Task: estimate the r2SCAN+U result for SrNiP2O7 [P21/c].
Answer: mean force-constant self-term for Sr 108 N/m, mean force-constant self-term for Ni 195 N/m, mean force-constant self-term for P 1022 N/m and mean force-constant self-term for O 360 N/m